{"formula": "CeZr2MoO8", "sg": "Cmmm", "xc": "DFT-HSE06", "calculated Eg (direct) [eV]": 1.69}
{"formula": "EuCrO5H", "sg": "P21/c, No. 14", "xc": "DFT-HSE06", "calculated Eg (direct) [eV]": 3.17}
{"formula": "LiCa2LaTe4 (lithium calcium lanthanum telluride)", "sg": "P2/m, No. 10", "xc": "DFT-HSE06", "calculated Eg (direct) [eV]": 1.47, "calculated Eg^SOC [eV]": 1.20, "calculated Eg^dir (with SOC) [eV]": 1.20}
{"formula": "Ce2H2IBr3", "sg": "P3m1, No. 156", "xc": "DFT-HSE06", "calculated Eg (direct) [eV]": 4.06}
{"formula": "InAsO4", "sg": "Pnma, No. 62", "xc": "DFT-HSE06", "calculated Eg (direct) [eV]": 4.21, "calculated Eg^SOC [eV]": 4.01}
{"formula": "C5H11Cl3GaN", "sg": "P-1, No. 2", "xc": "DFT-HSE06", "calculated Eg (direct) [eV]": 6.85, "calculated Eg^SOC [eV]": 6.67}
{"formula": "CaTlP3O9", "sg": "P-6c2, No. 188", "xc": "DFT-HSE06", "calculated Eg (direct) [eV]": 5.94, "calculated Eg^SOC [eV]": 5.45, "calculated Eg^dir (with SOC) [eV]": 5.72}
{"formula": "SrTi2O5 (strontium titanium oxide)", "sg": "C2, No. 5", "xc": "DFT-HSE06", "calculated Eg (direct) [eV]": 4.18, "calculated Eg^SOC [eV]": 3.55}
{"formula": "CaHBr", "sg": "Cmcm", "xc": "r2SCAN+rVV10", "calculated Eg (direct) [eV]": 4.67}
{"formula": "SrPd3O6 (strontium palladium oxide)", "sg": "Cmmm, No. 65", "xc": "DFT-HSE06", "calculated Eg (direct) [eV]": 1.08, "calculated Eg^SOC [eV]": 1.02, "calculated Eg^dir (with SOC) [eV]": 1.08}
{"formula": "ZnMnCr2O6 (zinc manganese chromium oxide)", "sg": "R3, No. 146", "xc": "DFT-HSE06", "calculated Eg (direct) [eV]": 2.91}
{"formula": "TlNbF6", "sg": "Fm-3m", "xc": "DFT-r2SCAN", "calculated Eg (direct) [eV]": 4.61, "calculated Eg^SOC [eV]": 4.56}